Computed values

r2SCAN + T-matrix and Boltzmann transport run on 4H-CSi, Mo_Si center, 4H polytype, quasi-cubic (k) Si site, charge +2, no free-carrier scattering, 1e20 defects/cm³ (remark: this method missed its lab check on dopants that give free carriers; the defect's scattering is probably a little low) finished: lattice thermal conductivity perpendicular to the c axis at 300 K = 174 W/mK, c-axis lattice thermal conductivity κL at 300 K = 151 W/mK